Calculations on neutral antisite platinum on the niobium sublattice (PtNb) in SnPt₆Nb in P4/mmm, #123 (32-site supercell, all Δμ = 0 relative to the elemental phases) with HSE06 (remark: doubtful: it includes the strain energy of another functional's geometry) yield an E_form of 2.1 eV.
With r2SCAN+D3(BJ)+SOC, we obtain for neutral antisite vanadium on the tantalum sublattice (site 1 of 3) in SnV₄Ta₃ in P4/mmm, #123 (32-site supercell, all Δμ = 0 relative to the elemental phases) an E_form of 0.2 eV.
With r²SCAN, we obtain for a neutral In vacancy in a sheet of InSiTe3 (30-atom cell, from the pure elements) (remark: doubtful) an E_form of 3.3 eV.
With PET-OMat-S (machine-learned potential), we obtain for neutral antisite manganese on the antimony sublattice (MnSb) in MnLiSb in P4/nmm, #129 (24-site supercell, all Δμ = 0 relative to the elemental phases) an E_form of 3.1 eV.
Calculations on neutral antisite selenium on the tellurium sublattice (SeTe) (site 1 of 2) in Bi₃La₈Te₄Se in R3̄m, #166 (32-site supercell, all Δμ = 0 relative to the elemental phases) with PBEsol yield an E_form of -0.4 eV.
Calculations on neutral antisite selenium on the tantalum sublattice (SeTa) in TaSe₄ in C2/c, #15 (supercell of 30 atoms, under selenium-rich conditions) with PET-OMat-S (machine-learned potential) yield an E_form of 2.4 eV.
Calculations on a neutral nitrogen monovacancy (VN) (next to 4 Hf and 2 W) in W₃HfN₂ in P4mm, #99 (24-site supercell, all Δμ = 0 relative to the elemental phases) with r²SCAN (remark: doubtful) yield an E_form of 3.5 eV.
With MACE-MPA-0 (machine-learned potential), we obtain for a neutral Si interstitial in Ge5Si in P2/m (72-atom cell, Si-rich) an E_form of 2.8 eV.
With LDA, we obtain for a neutral aluminum monovacancy (VAl) (site 1 of 2) in AlGa₂P₃ in P3m1, #156 (36-site supercell, all Δμ = 0 relative to the elemental phases) (remark: doubtful: it includes the strain energy of another functional's geometry) an E_form of 5.0 eV.
Calculations on a neutral O vacancy (next to 2 Ta and 1 V) in VTaO4 in I41md (36-atom cell, from the pure elements) with PBEsol yield an E_form of 6.0 eV.
With r²SCAN, we obtain for neutral interstitial helium (Heᵢ) in Ca₂SbAt in R3̄m, #166 (28-site supercell, all Δμ = 0 relative to the elemental phases) an E_form of 0.6 eV.
With PBEsol, we obtain for the neutral nitrogen self-interstitial (Nᵢ) in Zr₇C₃N₄ in C2/m, #12 (42-site supercell, all Δμ = 0 relative to the elemental phases) an E_form of 2.4 eV.
With PBEsol, we obtain for the neutral indium self-interstitial (Inᵢ) in In₅AgLa in P4/mmm, #123 (28-site supercell, all Δμ = 0 relative to the elemental phases) an E_form of 0.6 eV.
Calculations on the neutral barium self-interstitial (Baᵢ) in GaPt₃Ba₂ in Pmm2, #25 (24-site supercell, all Δμ = 0 relative to the elemental phases) with r²SCAN yield an E_form of 1.8 eV.
Calculations on a neutral indium monovacancy (VIn) in indium antimonide (supercell of 32 atoms, under antimony-rich conditions) with PBEsol yield an E_form of 2.2 eV.
With PET-OMat-S (machine-learned potential), we obtain for a neutral germanium monovacancy (VGe) (5-fold site) in IrSrGe₃ in I4mm, #107 (25-site supercell, all Δμ = 0 relative to the elemental phases) an E_form of 1.9 eV.